Computed values

monoclinic Pt8ReO4(PO4)(SO4)6 (P2) by derived from G0W0@HSE06 → ΔEg (G₀W₀ − HSE06) 1.29 eV
Ag2Co(SO4)F3 (P1), start: HSE06 by derived from spin-polarised G0W0@HSE06 → ΔEg (G₀W₀ − HSE06) 1.44 eV
K2NiF4-type Ba2SnO4 by derived from G0W0@HSE06 → ΔEg (G₀W₀ − HSE06) 0.91 eV
tetragonal Cs2Ba2Te3 (I4/mmm) by derived from G0W0@HSE06 → ΔEg (G₀W₀ − HSE06) 0.89 eV